CuMoNb2 (space group P4/mmm) by r²SCAN -> cell volume per atom 16 Å³/atom